Q: What does r²SCAN give for the SrGa(BO<sub>3</sub>)F<sub>2</sub>(10-12) surface (space group P-62c)?
A: The surface energy is 0.81 J m⁻².

Q: What does r²SCAN+U give for the Mn(BF<sub>4</sub>)F(110) surface (space group C2/c)?
A: The surface energy is 0.22 J m⁻².

Task: estimate the ensemble Monte Carlo (on r²SCAN's valleys corrected by HSE06) result for AgZn<sub>2</sub>AlS<sub>4</sub> (space group I-42m).
Answer: drop in electron drift velocity from its peak to its value at twice the peak field 32 %, peak drift velocity v<sub>p</sub> of electrons 1.873 10⁷ cm/s, electric field to reach 90% of the maximum electron drift velocity 61 kV/cm, Monte Carlo electron mobility along the field 430 cm² V⁻¹ s⁻¹, electron peak-velocity field 80 kV/cm and average carrier energy for electrons under a 100 kV/cm applied field 0.550 eV

Task: estimate the isotropic Eliashberg theory in r²SCAN result for V3W5 (space group P4/mmm).
Answer: T<sub>c</sub> obtained from the isotropic Eliashberg equations with the r²SCAN functional 0.0 K